DFT results

C₈H₇CuIN₃ (No. 2) by r2SCAN+rVV10 => pressure coefficient of the band gap dE_g/dP -43.7 meV/GPa, computed V(dE_g/dV) 0.66 eV, computed hydrostatic deformation potential of the lowest direct gap (dE/d ln V) 0.31 eV, hydrostatic bulk modulus 15.1 GPa
MgRh₃Ga₂ (No. 164) by DFT (r2SCAN) => shear modulus G 94.8 GPa, Young's modulus 243 GPa, transverse contraction ratio 0.28, crystal density 9.52 g/cc, hydrostatic bulk modulus 186 GPa, elastic anisotropy (universal index) 0.02
monoclinic yttrium oxytungstate by DFT (r2SCAN) => occupation n_4d per Y atom 1.1, normalized first moment of the occupied Y 4d projected density of states about the VBM -2.63 eV, occupation n_5d per W atom 3.0, normalized first moment of the occupied W 5d projected density of states about the VBM -4.14 eV, occupation n_2p per O atom 4.9, normalized first moment of the occupied O 2p projected density of states about the VBM -2.03 eV
Ba₃Sc₂TeO₉ (No. 186) by r2SCAN shifted to the HSE06 gap => refractive index extrapolated to infinite wavelength 1.95, ε_∞ 3.79, refractive index at 589 nm 1.98, long-wavelength Δn 0.012, birefringence Δn at 589 nm 0.013, reciprocal dispersive power 41